[RPBE ΔSCF on r2SCAN+rVV10 geometries] clean (100) surface of copper, surface Cu atom (bonded to 8 Cu, and to C of the adsorbate; 0.1 Å above the adsorbate-free surface's top heavy atom) beside intact adsorbed pyridine, coverage = 0.99/nm2 (remark: its lab check passed, but had no case like this): core-level Cu 2p3/2 binding energy (from the Fermi level, calibrated to one measured line) = 932.77 eV, core-level Cu 2p3/2 binding-energy shift (relative to the substrate's own line) = -0.04 eV